According to G0W0@ωB97X-D3(BJ)//ωB97X-D3(BJ), gaseous SnCl2(C2H4) (name: dichloro(ethylene)tin) (remark: not checked against measurements) has a BE of occupied level 8 (levels counted from the highest, degeneracies grouped) of 15.6 eV, a BE of occupied level 9 (levels counted from the highest, degeneracies grouped) of 15.8 eV, a BE of occupied level 10 (levels counted from the highest, degeneracies grouped) of 17.3 eV, a BE of occupied level 11 (levels counted from the highest, degeneracies grouped) of 20.5 eV, a BE of occupied level 12 (levels counted from the highest, degeneracies grouped) of 23.8 eV and a BE of occupied level 13 (levels counted from the highest, degeneracies grouped) of 24.4 eV.

At the G0W0@ωB97X-D3(BJ)//ωB97X-D3(BJ) level, gaseous TeH(iPr) (name: hydrido(isopropyl)tellurium) (remark: not checked against measurements) shows a BE of occupied level 8 (levels counted from the highest, degeneracies grouped) of 15.3 eV, a BE of occupied level 9 (levels counted from the highest, degeneracies grouped) of 15.9 eV, a BE of occupied level 10 (levels counted from the highest, degeneracies grouped) of 18.6 eV, a BE of occupied level 11 (levels counted from the highest, degeneracies grouped) of 20.3 eV, a BE of occupied level 12 (levels counted from the highest, degeneracies grouped) of 22.7 eV and a BE of occupied level 13 (levels counted from the highest, degeneracies grouped) of 25.3 eV.

According to G0W0@ωB97X-D3(BJ)//ωB97X-D3(BJ), gaseous Ga(NH2)(NHtBu)2 (name: amidobis(tert-butylamido)gallium) (remark: not checked against measurements) has a BE of occupied level 8 (levels counted from the highest, degeneracies grouped) of 13.0 eV, a BE of occupied level 9 (levels counted from the highest, degeneracies grouped) of 13.2 eV, a BE of occupied level 10 (levels counted from the highest, degeneracies grouped) of 13.7 eV, a BE of occupied level 11 (levels counted from the highest, degeneracies grouped) of 13.8 eV, a BE of occupied level 12 (levels counted from the highest, degeneracies grouped) of 14.1 eV and a BE of occupied level 13 (levels counted from the highest, degeneracies grouped) of 14.6 eV.

According to G0W0@ωB97X-D3(BJ)//ωB97X-D3(BJ), gaseous ZnBrI (name: bromoiodozinc) (remark: not checked against measurements) has a BE of occupied level 8 (levels counted from the highest, degeneracies grouped) of 24.1 eV.

According to G0W0@ωB97X-D3(BJ)//ωB97X-D3(BJ), gaseous AlF3(C2H4) (name: (ethylene)trifluoroaluminium) (remark: not checked against measurements) has a BE of occupied level 8 (levels counted from the highest, degeneracies grouped) of 16.0 eV, a BE of occupied level 9 (levels counted from the highest, degeneracies grouped) of 16.7 eV, a BE of occupied level 10 (levels counted from the highest, degeneracies grouped) of 17.3 eV, a BE of occupied level 11 (levels counted from the highest, degeneracies grouped) of 18.2 eV, a BE of occupied level 12 (levels counted from the highest, degeneracies grouped) of 21.4 eV and a BE of occupied level 13 (levels counted from the highest, degeneracies grouped) of 26.6 eV.

At the G0W0@ωB97X-D3(BJ)//ωB97X-D3(BJ) level, gaseous TeO(OH)2 (name: dihydroxooxotellurium) (remark: not checked against measurements) shows a BE of occupied level 8 (levels counted from the highest, degeneracies grouped) of 16.4 eV, a BE of occupied level 9 (levels counted from the highest, degeneracies grouped) of 17.7 eV, a BE of occupied level 10 (levels counted from the highest, degeneracies grouped) of 20.9 eV, a BE of occupied level 11 (levels counted from the highest, degeneracies grouped) of 28.7 eV, a BE of occupied level 12 (levels counted from the highest, degeneracies grouped) of 31.5 eV and a BE of occupied level 13 (levels counted from the highest, degeneracies grouped) of 32.2 eV.

According to G0W0@ωB97X-D3(BJ)//ωB97X-D3(BJ), gaseous ZnF(NH2) (name: amidofluorozinc) (remark: not checked against measurements) has a BE of occupied level 8 (levels counted from the highest, degeneracies grouped) of 26.5 eV and a BE of occupied level 9 (levels counted from the highest, degeneracies grouped) of 34.7 eV.

According to G0W0@ωB97X-D3(BJ)//ωB97X-D3(BJ), gaseous TeMePh (name: methyl(phenyl)tellurium) (remark: not checked against measurements) has a BE of occupied level 8 (levels counted from the highest, degeneracies grouped) of 13.4 eV, a BE of occupied level 9 (levels counted from the highest, degeneracies grouped) of 14.4 eV, a BE of occupied level 10 (levels counted from the highest, degeneracies grouped) of 14.7 eV, a BE of occupied level 11 (levels counted from the highest, degeneracies grouped) of 14.8 eV, a BE of occupied level 12 (levels counted from the highest, degeneracies grouped) of 15.1 eV and a BE of occupied level 13 (levels counted from the highest, degeneracies grouped) of 15.4 eV.

At the G0W0@ωB97X-D3(BJ)//ωB97X-D3(BJ) level, gaseous TeCl2 (name: tellurium dichloride) (remark: not checked against measurements) shows a BE of occupied level 8 (levels counted from the highest, degeneracies grouped) of 25.2 eV and a BE of occupied level 9 (levels counted from the highest, degeneracies grouped) of 26.1 eV.

At the G0W0@ωB97X-D3(BJ)//ωB97X-D3(BJ) level, gaseous Al(CH2SiMe3)Cl2 (name: dichloro(trimethylsilylmethyl)aluminium) (remark: not checked against measurements) shows a BE of occupied level 8 (levels counted from the highest, degeneracies grouped) of 13.8 eV, a BE of occupied level 9 (levels counted from the highest, degeneracies grouped) of 14.2 eV, a BE of occupied level 10 (levels counted from the highest, degeneracies grouped) of 14.5 eV, a BE of occupied level 11 (levels counted from the highest, degeneracies grouped) of 14.9 eV, a BE of occupied level 12 (levels counted from the highest, degeneracies grouped) of 15.3 eV and a BE of occupied level 13 (levels counted from the highest, degeneracies grouped) of 16.0 eV.

At the G0W0@ωB97X-D3(BJ)//ωB97X-D3(BJ) level, gaseous InCl3(CO) (name: carbonyltrichloroindium) (remark: not checked against measurements) shows a BE of occupied level 8 (levels counted from the highest, degeneracies grouped) of 21.3 eV, a BE of occupied level 9 (levels counted from the highest, degeneracies grouped) of 24.2 eV, a BE of occupied level 10 (levels counted from the highest, degeneracies grouped) of 24.9 eV, a BE of occupied level 11 (levels counted from the highest, degeneracies grouped) of 26.2 eV, a BE of occupied level 12 (levels counted from the highest, degeneracies grouped) of 26.5 eV and a BE of occupied level 13 (levels counted from the highest, degeneracies grouped) of 37.6 eV.

At the G0W0@ωB97X-D3(BJ)//ωB97X-D3(BJ) level, gaseous Al(OEt) (name: ethoxoaluminium) (remark: not checked against measurements) shows a BE of occupied level 8 (levels counted from the highest, degeneracies grouped) of 20.6 eV, a BE of occupied level 9 (levels counted from the highest, degeneracies grouped) of 24.1 eV and a BE of occupied level 10 (levels counted from the highest, degeneracies grouped) of 30.4 eV.